Calculated properties

[r²SCAN] MnNi3 (space group P63/mmc, #194): density = 8.54 g/cm³, energy above competing phases = 32 meV/atom, cohesive energy = 4.47 eV/atom, states at Fermi level = 0.65 per eV per atom